First-principles data

CaLuZn in I4mm by hybrid DFT (HSE06) → elastic stiffness c13 23.00 GPa, elastic stiffness c33 66.51 GPa, elastic stiffness c44 32.17 GPa, ν_VRH 0.190, aggregate compressional wave velocity VP 3.710 km s⁻¹, transverse acoustic velocity vT in polycrystalline form 2.295 km s⁻¹